Calculated properties

Calculations on ZnBeSi$_{2}$P$_{4}$ in I$\bar{4}$ with LDA (remark: doubtful: it includes the strain energy of another functional's geometry) yield a formation energy per atom of -0.4 eV/atom.